First-principles data

rhombohedral Ba1 Ca2 Mg2 Sn2 [R$\bar{3}$m, no. 166]
functional: r2SCAN
near-Fermi-level density of states (DOS, window half-width ≈ 0.4 eV): 0.214 states/eV per atom

tetragonal Ni6 Ta1 Zn1 [P4/mmm, no. 123], neutral Ni monovacancy (VNi) (next to 8 Ni, 2 Ta and 2 Zn), 32-atom cell
functional: WC
near-Fermi-level density of states (DOS, window half-width ≈ 0.4 eV): 0.848 states/eV per atom

rhombohedral Co2 Ni5 Pd1 [R3m, no. 160], substitutional Pt impurity at the Ni site (PtNi) (site 2 of 5), 20% Pt
functional: vdW-DF-C09
near-Fermi-level density of states (DOS, window half-width ≈ 0.4 eV): 1.356 states/eV per atom
DOS spin polarization near E$_F$: -61.79 %
total spin moment per cell: 6.462 μB
largest single-site spin moment (m$_{max}$): 1.729 μB

hexagonal Ge1 Pd1 Ti1 [P$\bar{6}$2m, no. 189], substitutional Sb impurity at the Pd site (SbPd), 16.7% Sb
functional: v2-sregTM
near-Fermi-level density of states (DOS, window half-width ≈ 0.4 eV): 0.711 states/eV per atom

hexagonal Ge3 Y5 [P6$_3$/mcm, no. 193]
functional: v2-sregTM
near-Fermi-level density of states (DOS, window half-width ≈ 0.4 eV): 0.598 states/eV per atom

cubic Ag7 Rh1 [Fm$\bar{3}$m, no. 225], substitutional Zn impurity at the Ag site (ZnAg) (next to 12 Ag), 14.3% Zn
functional: PBEsol
near-Fermi-level density of states (DOS, window half-width ≈ 0.4 eV): 0.408 states/eV per atom

Ti3Ta2NbRu6 [P4mm], W substituting for Ta (site 2 of 2), 1 in 4
functional: r2SCAN
near-Fermi-level density of states (DOS, window half-width ≈ 0.4 eV): 0.768 states/eV per atom

CaRu6P4 [P-6m2], neutral N interstitial, 33-atom cell
functional: BEEF-vdW
near-Fermi-level density of states (DOS, window half-width ≈ 0.4 eV): 0.578 states/eV per atom

trigonal Al6 Cu3 Ru1 [P3m1, no. 156], substitutional Sn impurity at the Al site (SnAl) (site 3 of 6), 1 in 24
functional: HSE06
near-Fermi-level density of states (DOS, window half-width ≈ 0.4 eV): 0.168 states/eV per atom

tetragonal Au1 Pd14 Zr1 [P4/mmm, no. 123], neutral antisite Zr on the Pd sublattice (ZrPd) (site 5 of 5), 32-atom cell
functional: TM
near-Fermi-level density of states (DOS, window half-width ≈ 0.4 eV): 0.887 states/eV per atom

trigonal In3 Pd2 [P$\bar{3}$m1, no. 164]
functional: MS-PBEl
near-Fermi-level density of states (DOS, window half-width ≈ 0.4 eV): 0.268 states/eV per atom

orthorhombic Ir1 N1 Zr3 [Cmcm, no. 63], neutral B in an interstitial position ($\mathrm{B_{i}}$), 30-atom cell
functional: MS0
near-Fermi-level density of states (DOS, window half-width ≈ 0.4 eV): 0.567 states/eV per atom

monoclinic Al7 Ca1 Cu4 Pb1 [C2, no. 5], close pair
functional: HSE06
near-Fermi-level density of states (DOS, window half-width ≈ 0.4 eV): 0.223 states/eV per atom

orthorhombic Pd1 Pt5 Zn2 [Pbam, no. 55], neutral Pt monovacancy (VPt) (site 2 of 3), 32-atom cell
functional: PBEsol
near-Fermi-level density of states (DOS, window half-width ≈ 0.4 eV): 0.793 states/eV per atom

tetragonal As1 Mn1 O1 Rh1 [P4/nmm, no. 129], neutral Rh monovacancy (VRh), 32-atom cell
functional: PBEsol
near-Fermi-level density of states (DOS, window half-width ≈ 0.4 eV): 0.397 states/eV per atom
total spin moment per cell: 0.006 μB
largest single-site spin moment (m$_{max}$): 3.665 μB

tetragonal Sb1 Se8 V4 [I$\bar{4}$m2, no. 119], neutral H in an interstitial position ($\mathrm{H_{i}}$), 26-atom cell
functional: TASK
near-Fermi-level density of states (DOS, window half-width ≈ 0.4 eV): 0.402 states/eV per atom
DOS spin polarization near E$_F$: 53.32 %
total spin moment per cell: 11.53 μB
largest single-site spin moment (m$_{max}$): 1.880 μB

rhombohedral Ag1 Ni1 Te2 [R$\bar{3}$m, no. 166], substitutional Mg impurity at the Ag site (MgAg), 1 in 7
functional: r2SCAN
near-Fermi-level density of states (DOS, window half-width ≈ 0.4 eV): 0.554 states/eV per atom

cubic Ag1 Cu4 Sn1 [F$\bar{4}$3m, no. 216], substitutional Al impurity at the Sn site (AlSn), 1 in 4
functional: WC
near-Fermi-level density of states (DOS, window half-width ≈ 0.4 eV): 0.371 states/eV per atom

tetragonal Ge1 Si3 Ta1 W1 [P4mm, no. 99], substitutional vanadium impurity at the W site, 1 in 4
functional: WC
near-Fermi-level density of states (DOS, window half-width ≈ 0.4 eV): 0.267 states/eV per atom

trigonal Co2 Ni1 Si5 V1 [P3m1, no. 156], substitutional As impurity at the Si site ($\mathrm{As_{Si}}$) (site 1 of 5), 1 in 20
functional: PBEsol
near-Fermi-level density of states (DOS, window half-width ≈ 0.4 eV): 0.293 states/eV per atom

tetragonal Hf1 Mg2 Pd9 [P4/mmm, no. 123]
functional: r2SCAN
near-Fermi-level density of states (DOS, window half-width ≈ 0.4 eV): 0.747 states/eV per atom

Ba2Pt5Ga4 [Fmmm], Cd substituting for Ga, 1 in 12
functional: rev-vdW-DF2
near-Fermi-level density of states (DOS, window half-width ≈ 0.4 eV): 0.385 states/eV per atom

orthorhombic Bi1 Sc4 Se3 [Pmmm, no. 47], neutral antisite Bi on the Sc sublattice (BiSc) (site 3 of 3), 32-atom cell
functional: HSE06
near-Fermi-level density of states (DOS, window half-width ≈ 0.4 eV): 0.440 states/eV per atom

TaVCrC2 [R3m]
functional: PBEsol
near-Fermi-level density of states (DOS, window half-width ≈ 0.4 eV): 0.667 states/eV per atom